Computed values

TiCrIrZn (space group F-43m), (110) surface, 10.7 Å film
functional: DFT-r2SCAN
remark: doubtful
workfunction: 4.56 eV

tetragonal Mo3Ta5 (110) surface (space group P4/mmm), 9.1 Å film
functional: DFT-PBEsol
workfunction: 4.71 eV

monoclinic GaInSSe (100) surface (space group P2/m), 18.9 Å film
functional: EV93
workfunction: 4.22 eV

orthorhombic AsAuTe (110) surface (space group Pnma), 8.5 Å film
functional: N12-SX
remark: doubtful: this k-mesh is coarse for a metal
workfunction: 5.02 eV

HfPt2S3Se3, As substituting for S (site 2 of 3) in a sheet, 1 in 9
functional: DFT-HSE06
remark: doubtful
workfunction: 6.05 eV

monoclinic AgAlCu (001) surface (space group P21/m), 8.2 Å film
functional: DFT-PBEsol
workfunction: 4.05 eV

tetragonal BeCa2N2 (100) surface (space group I4/mmm), 7.0 Å film
functional: DFT-r2SCAN
workfunction: 2.56 eV

tetragonal CaGa2Pt2 (100) surface (space group I4/mmm), 8.2 Å film
functional: DFT-PBEsol
workfunction: 3.91 eV

Heusler ScPd2Sn (space group Fm-3m), (110) surface, 9.2 Å film
functional: DFT-PBEsol
workfunction: 4.02 eV

Hf4Se, (100) film, about 8 Å thick, with Ti for the outermost Hf
functional: DFT-r2SCAN
workfunction: 3.22 eV

MgScZr2, (110) slab, about 9 Å thick, with Zn for the outermost Mg
functional: DFT-PBEsol
workfunction: 3.41 eV

rhombohedral Ag2LaZn (11-20) surface (space group R-3m), 11.4 Å film
functional: r2SCAN+SOC
workfunction: 3.61 eV